Simulation summary

With HSE, we obtain for tetragonal K2CaTa2O7 in I4/mmm, tetragonal a formation energy of -2.80 eV/atom. With DFT-LDA, we obtain for monoclinic ScC2 in C2/m, monoclinic a formation energy of -0.34 eV/atom.